DFT results

When Ti3Sn12S15P2Se13 (Cm) (far pair) is calculated with DFT-LDA (remark: doubtful), the cell spin magnetic moment is 0.067 μ_B. We ran r2SCAN meta-GGA on CdZnGe2As4 (I-4) and found that its atomic volume is 23.9 Å³/atom.